Calculated properties

Hf6PbBi [Pm-3] was studied in GGA-PBEsol, where its magnetic moment equals 0.0 μB per atom. Within r²SCAN, LiBiSb [F-43m] (wavelength: 250, thickness: 10) is found to have a minimum ħω_p over polarizations of 10.38 eV, a lowest plasmon excitation energy of 4.77 eV, an energy width ΔE of the transparent range above the lowest plasmon resonance of 0.35 eV, a reflectivity at 250 nm of 3 %, a plasmonic quality factor −ε1/ε2 at 250 nm of 0.00 and a CIE 1976 lightness (L*) of 98.